Computed values

| Formula | Space group | Case | Functional | Remark | net spin magnetic moment per cell [Bohr magnetons] |
|---|---|---|---|---|---|
| Bi3Te2S | P-3m1 | Ti substituting for Bi (next to 3 Bi), 1 in 18 | HSEsol | doubtful | 1 |